Computed values

When the reaction O-H* + (O)2AlCl* → (O)3Al* + HCl (later ligand exchange; following O-H* + AlCl3 → O-AlCl2* + HCl and then O-H* + O-AlCl2* → (O)2AlCl* + HCl; the grafted Al is bonded to two O and one OH of the surface) on amorphous SiO2 surface with an OH density of 4.1 nm⁻² (surface cell area 1.45 nm²) is calculated with r²SCAN+rVV10 (remark: one patch of a glass that a learned potential made), the Bader charge on the reacting O atom in the transition state is -1.65 e, the Bader charge on the reacting H atom in the transition state is 0.41 e, the Bader charge on the reacting Al atom in the transition state is 2.57 e and the Bader charge on the reacting Cl atom in the transition state is -0.42 e.